Computed values

compound  space group  method  valence-band separation E$_{v1}$ − E$_{v2}$ [eV]
Dy2MoO6  C2/c  r2SCAN  0.30
Sr$_3$GeTe$_4$  Pmn2$_1$, No. 31  r²SCAN+rVV10  0.00